{"formula": "Mo3Al", "sg": "Pm-3n", "case": "Cl migration by the interstitial mechanism", "xc": "RPBE on rescaled r2SCAN geometries", "remark": "not checked against measurements", "classical energy barrier to three-dimensional migration (no ZPE) [eV]": 0.30, "Em for 3D diffusion (incl. r2SCAN ZPE) [eV]": 0.29}
{"formula": "Si2ON2", "sg": "Cmc21", "case": "B on O's site", "xc": "DFT (r2SCAN)", "remark": "the spin is unsure", "N_unpaired (q = +3)": 0.0, "N_unpaired (q = +1)": 0.0, "N_unpaired (q = 0)": 1, "N_unpaired (q = -1)": 2, "N_unpaired (q = -2)": 1, "B local moment for q = 0 (PAW sphere) [μB]": 0.37}
{"formula": "intermediate in the aqueous cleavage of the Sn-N bond of Sn(OH)3-NHSn(OH)3 (a cluster model of the oxidised surface of a nitride of Sn) by HF with H3O⁺", "case": "3 further explicit waters, etchant at 1 mol/L, its parts already together, a path on which the metal first binds the new group; at this point: with the bond whole and a new group other than water on the metal", "xc": "B3LYP-D4/C-PCM", "Sn–N distance to the leaving group [Å]": 2.172, "tin–fluorine distance in the new bond [Å]": 2.012, "entering group–reaction centre–leaving group bond angle [deg]": 87}
{"formula": "(111) surface of silicon with every outermost atom terminated by a single hydrogen atom", "case": "etch step (*Si)3Si• + CH3Cl(g) → (*Si)3SiCl + CH3(g) (the dangling bond taking Cl from CH3Cl), cell area 1.15 nm²", "xc": "transition-state theory on r2SCAN+rVV10", "remark": "this method missed its lab check on barriers; semilocal DFT tends to lower or remove radicals' barriers", "decadic logarithm of the barrier-crossing frequency per vacant site in s⁻¹ from the gas at 1 Torr and 25 °C": 2.6, "decadic logarithm of the barrier-crossing frequency per vacant site in s⁻¹ from the gas at 1 Torr and 250 °C": 3.0, "decadic logarithm of the barrier-crossing frequency per vacant site in s⁻¹ from the gas at 1 Torr and 600 °C": 3.5, "log base 10 of the per-second reaction rate constant of the adsorbed species at 25 °C": 8.9, "log base 10 of the per-second reaction rate constant of the adsorbed species at 250 °C": 10.4}